Simulation summary

At the DFT-PBEsol level, alpha-Y₂Si₂O₇ (uniaxially strained by -0.5% along [001]) (remark: without LO-TO splitting) shows a top zone-centre optical mode of 1018 cm⁻¹.

According to DFT-HSE06, AuPd₄Sb [R3̄m] has a cell volume per atom of 19.1 Å^3/atom.

At the SevenNet-0 (machine-learned potential) level, Hf₃CoNi₂Si₃ [P3m1] (uniaxially strained by +1.5% along [0001]) shows an E_strained − E_unstrained of 0.806 meV/atom and a uniaxial stress (+ tensile, − compressive) of 1.070 GPa.

According to rev-vdW-DF2, HfTiS3Se [Cm] (remark: doubtful: the gap is so narrow that the bands may be crossed or inverted) has a theoretical electronic band gap of 0.08 eV.